Simulation summary

r2SCAN predicts that sulfur substituting for oxygen (site 1 of 3) in WPO5 (space group C2/c) (1 in 20) has a substitutional energy of 3.08 eV.

LDA gives silicon substituting for gallium (site 6 of 6) in Ga6AlP2As5 (space group Cm) (1 in 12) (remark: doubtful: it includes the strain energy of another functional's geometry) a substitutional energy of 1.32 eV.

LDA gives Ge substituting for P (site 3 of 3) in Ga4Al3P7 (space group R3) (1 in 21) (remark: doubtful: it includes the strain energy of another functional's geometry) a substitutional energy of 1.71 eV.

PET-OMAD-S (machine-learned potential) gives As substituting for Si (site 4 of 7) in SnSi7 (space group Pmm2) (1 in 28) a substitutional energy of 0.38 eV.

LDA predicts that tantalum substituting for tungsten in MgWRh2 (space group P4/mmm) (1 in 8) (remark: doubtful: it includes the strain energy of another functional's geometry) has a substitutional energy of -0.79 eV.

r2SCAN predicts that strontium substituting for barium in BaCu (space group R-3m) (1 in 14) has a substitutional energy of -0.06 eV.

LDA predicts that Mg substituting for Li in Rb2LiCdF6 (space group Fm-3m) (1 in 4) (remark: doubtful: it includes the strain energy of another functional's geometry) has a substitutional energy of -5.13 eV.

r2SCAN+rVV10 predicts that iron substituting for nickel in Mg3NiO4 (space group Pm-3m) (1 in 8) (remark: doubtful: the run may have ended in a false, metastable or unconverged electronic or spin state) has a substitutional energy of 0.51 eV.

SevenNet-l3i5 (machine-learned potential) predicts that phosphorus substituting for oxygen (next to 3 Al and 1 Mg) in Mg2GaAl3O8 (space group R3m) (1 in 32) has a substitutional energy of 7.57 eV.

r2SCAN gives Fe substituting for Pd (next to 4 Mn and 8 Pt) in MnPt4Pd3 (space group C2/m) (1 in 12) a substitutional energy of -0.52 eV.

r2SCAN+rVV10 gives titanium substituting for gallium in wurtz-stannite AgCd2GaS4 (1 in 4) (remark: doubtful: it includes the strain energy of another functional's geometry) a substitutional energy of -0.89 eV.

r2SCAN gives gallium substituting for aluminum in BaAl (space group R-3m) (1 in 14) a substitutional energy of -0.48 eV.

LDA predicts that Pb substituting for Al in GaAlNP (space group P-4m2) (1 in 8) (remark: doubtful: it includes the strain energy of another functional's geometry) has a substitutional energy of 3.13 eV.

r2SCAN-L predicts that antimony substituting for lead (site 3 of 5) in Pb5SnS2Te4 (space group Pm) (1 in 10) (remark: doubtful: it includes the strain energy of another functional's geometry) has a substitutional energy of 1.66 eV.

r2SCAN+SOC predicts that Bi substituting for Si in Hf2IrSi2 (space group C2/m) (1 in 12) (remark: doubtful: it includes the strain energy of another functional's geometry) has a substitutional energy of 4.30 eV.

HSE06 predicts that Zn substituting for Ag in RbAg2PS2Se2 (space group C2) (1 in 8) (remark: doubtful: it includes the strain energy of another functional's geometry) has a substitutional energy of 0.50 eV.

PET-OMat-S+D3(BJ) (machine-learned potential) predicts that Te substituting for Se in HfSn2Se6 (space group R-3) (1 in 24) has a substitutional energy of 0.53 eV.

PBEsol+D3(BJ) predicts that germanium substituting for indium (site 1 of 2) in In2GaAlAs4 (space group P3m1) (1 in 8) (remark: doubtful: it includes the strain energy of another functional's geometry) has a substitutional energy of 0.76 eV.

r2SCAN predicts that cobalt substituting for manganese in MnPtPd2 (space group P4/mmm) (1 in 8) has a substitutional energy of 1.43 eV.

SCAN predicts that cesium substituting for potassium in pyrochlore potassium niobate (1 in 8) (remark: doubtful: it includes the strain energy of another functional's geometry) has a substitutional energy of 0.42 eV.

SevenNet-l3i5 (machine-learned potential) gives selenium substituting for sulfur (next to 4 Ba and 2 La) in Ba5La3S8 (space group R-3m) (1 in 16) a substitutional energy of 0.14 eV.

MACE-MPA-0+D3(BJ) (machine-learned potential) predicts that iodine substituting for sulfur (site 2 of 5) in Hf4ZrS5Se5 (space group P3m1) (1 in 15) has a substitutional energy of 0.39 eV.

r2SCAN predicts that tin substituting for zinc (8-fold site) in BaMg6Zn4 (space group P-6m2) (1 in 12) has a substitutional energy of -0.60 eV.

HSE06 predicts that Sn substituting for Ta in M-type GdTaO4 (space group C2/c) (1 in 4) (remark: doubtful: it includes the strain energy of another functional's geometry) has a substitutional energy of 7.99 eV.